Calculated properties

compound	space group	functional	remark	energy relative to the I-4m2 phase [meV per atom]
Pb1 Si1	Pm-3m	PBE	doubtful: it includes the strain energy of another functional's geometry	23.48
Ga1 Pb1	Pm-3m	optB86b-vdW	doubtful	-100.0
In1 Si1	Fm-3m	LDA	doubtful: it includes the strain energy of another functional's geometry	4.15